Computed values

## KSbH2 in C2
r2SCAN+rVV10 results
magnetic moment per atom: 0.00 μB/atom

## Ti2CuBe3 in R-3m
r2SCAN meta-GGA results
magnetic moment per atom: 0.39 μB/atom
observed: TiBe1.5Cu0.5 (alloy, Fd-3m): saturation moment per atom = 0.08 μB (from spontaneous magnetization)

## RbIF2 in Pnnm
r2SCAN+rVV10 results
magnetic moment per atom: 0.00 μB/atom

## BaCN2 in Pnnm
r2SCAN meta-GGA results
magnetic moment per atom: 0.00 μB/atom

## Ba2Au2Pb in P4/mbm
r2SCAN meta-GGA results
magnetic moment per atom: 0.00 μB/atom

## RbNd2CuS4 in Cmcm
r2SCAN meta-GGA results
remark: 4f moments left out
magnetic moment per atom: 0.00 μB/atom

## Sc2HgC in R-3m
DFT (PBEsol) results
magnetic moment per atom: 0.05 μB/atom

## CrGe2 in I4/mmm
r2SCAN meta-GGA results
magnetic moment per atom: 0.00 μB/atom

## LiLaMg2 in Fm-3m
r2SCAN meta-GGA results
magnetic moment per atom: 0.00 μB/atom

## CsTiBO4 in Imm2
r2SCAN meta-GGA results
magnetic moment per atom: 0.00 μB/atom

## Rh4AgIn24Sn4 in P4/m
r2SCAN meta-GGA results
magnetic moment per atom: 0.00 μB/atom

## Na2LiPd4In in P4/mmm
r2SCAN meta-GGA results
magnetic moment per atom: 0.00 μB/atom

## ScNbSnB2 in Amm2
r2SCAN meta-GGA results
magnetic moment per atom: 0.00 μB/atom

## CaPbPoTe in P4/mmm
r2SCAN+rVV10 results
magnetic moment per atom: 0.00 μB/atom

## CsIn2Sb2 in I4/mmm
r2SCAN+rVV10 results
magnetic moment per atom: 0.00 μB/atom

## PtGeS in P2_13
r2SCAN meta-GGA results
magnetic moment per atom: 0.00 μB/atom

## ScCO3(OH) in P-1
r2SCAN+D4 results
magnetic moment per atom: 0.00 μB/atom

## ZnGaSnP3 in Cm
HSE06 hybrid DFT results
magnetic moment per atom: 0.00 μB/atom

## LaScGeH in I4/mmm
r2SCAN meta-GGA results
magnetic moment per atom: 0.00 μB/atom

## LiSrBi2Br in P4/nmm
DFT (PBEsol) results
magnetic moment per atom: 0.00 μB/atom

## CsAgMoO4 in I-4
r2SCAN meta-GGA results
magnetic moment per atom: 0.00 μB/atom

## PaBC in Cmcm
r2SCAN meta-GGA results
magnetic moment per atom: 0.00 μB/atom

## NaCaFeF6 in P3
r2SCAN meta-GGA results
magnetic moment per atom: 0.00 μB/atom

## SrCdSiS4 in Ama2
r2SCAN meta-GGA results
magnetic moment per atom: 0.00 μB/atom